When the (010) surface of EuIrSn2 [Cmcm] (5.5 Å film) is calculated with PBEsol, the spin polarisation near the Fermi level is 54.25 % and the largest spin moment on one atom is 6.795 μB.
We ran r2SCAN+rVV10 on a neutral Si vacancy (7-fold site) in monoclinic ZrCo3Si2 [#12] (36-atom cell) (remark: doubtful) and found that its spin polarisation near the Fermi level is -5.45 %, its net spin moment of the cell is 3.871 μB and its largest spin moment on one atom is 1.460 μB.
When a Te-on-S substitution (site 2 of 8) in trigonal MoVSn2S8 [#156] (1 in 32) is calculated with rVV10 (remark: doubtful: the average over energy may be far from the value at the Fermi level itself, and can even change the other way), the spin polarisation near the Fermi level is -5.70 %.
We ran HSE06 on the (010) surface of CoCu5Al4 [C2/m] (7.9 Å film) (remark: doubtful) and found that its spin polarisation near the Fermi level is -5.47 %.